First-principles data

Q: What does r2SCAN meta-GGA give for Mg15Zr [P-6m2]?
A: The C11 is 72.0 GPa, the C12 is 38.5 GPa, the C13 is 17.6 GPa, the C33 is 96.6 GPa and the C44 is 22.5 GPa.